cubic Eu in No. 229 by HSE06 hybrid DFT => isotropic shear modulus 9.25 GPa, isotropic Young's modulus 22.2 GPa, isotropic Poisson's ratio 0.201; vs measured: Eu (bcc, Im-3m): shear modulus = 7.8 GPa (300 K), Young's modulus = 18.2 GPa, Poisson's ratio = 0.152